When a-ZrO2 with a largely disordered AlSc metal gate, interfacial oxygen 7 nm⁻² is calculated with r2SCAN (remark: a learned potential made the glass), the vacuum work function of the electrode cleaved from the insulator is 3.431 eV.

When Fm-3m ZrB12(110) on R32 Ga7Te10(01-12) is calculated with r2SCAN+rVV10 with HSE06 band edges (remark: this method failed a lab check: a barrier's change between two metals on one substrate), the Schottky barrier height for electrons is 0.74 eV and the Schottky barrier height for holes is 0.74 eV.